PET-OMat-S (machine-learned potential) gives Sr2PdAl3 [P-6m2] a cell volume per atom of 26.7 Å³/atom.
PBEsol on HSE06 bands + spin-orbit coupling gives GaAl2N3 [P3m1] (-2% uniaxial strain along [0001]) an electron mobility (directional average, 300 K) of 510.6 cm2/V·s, an electron mobility parallel to the applied stress at 300 K of 473.5 cm2/V·s, an average electron mobility perpendicular to the stress at 300 K of 529.2 cm2/V·s, a Tr(μ_h)/3 at T = 300 K of 32.85 cm2/V·s, a hole mobility along the stress direction at 300 K of 4.495 cm2/V·s and an average μ_h normal to the stress axis at 300 K of 47.03 cm2/V·s.
SevenNet-0 (machine-learned potential) predicts that MgH4O2Br2 [C2/m] has an enthalpy of formation of -1.31 eV/atom.
r2SCAN+rVV10 predicts that NiRu2 [P-3m1] has a density of states N(E) averaged over approximately E_F ± 0.2 eV of 1.340 states/eV per atom, a ⟨v_F⟩ of 3.803 10⁵ m/s, a direction-averaged ω_p of 7.596 eV, an unscreened plasma energy in the basal plane of 8.170 eV, an ω_p ∥ c of 6.292 eV and a ρ × λ (directional average) of 4.330 10⁻¹⁶ Ω m².
rVV10 predicts that In2Ga2Se2STe [Cm] has a cell volume per atom of 28.8 Å³/atom.
r²SCAN predicts that Ti3CN2 [P-3m1] has a cell volume per atom of 9.7 Å³/atom.
r2SCAN+D3(BJ)-ATM predicts that La2C [P-3m1] has an enthalpy of formation of -0.26 eV/atom.
PET-OMat-S (machine-learned potential) gives SrPdAuGe2 [F222] a maximum zone-centre phonon frequency ω_max of the modelled cell of 186.9 cm⁻¹.
r²SCAN predicts that Sr2BiSbO6 [C2/m] has a cell volume per atom of 14.8 Å³/atom.
GGA-PBEsol predicts that CuAlSeTe [I212121] has an enthalpy of formation of -0.42 eV/atom.
PET-OMat-S+D3(BJ) (machine-learned potential) predicts that BeCu2Br4 [I-42m] has a bulk elastic modulus of 32 GPa.
GGA-PBEsol predicts that ordered Cd0.25Zn0.75O [R-3m] has a cell volume per atom of 10.5 Å³/atom.